Computed values

Within HSE12s, HfPtSSe3 (space group Pm) is found to have a calculated band gap of 0.84 eV. Mg₂AsPS₆ (space group #146) was studied in rVV10, where its electron effective mass equals 0.73 electron masses.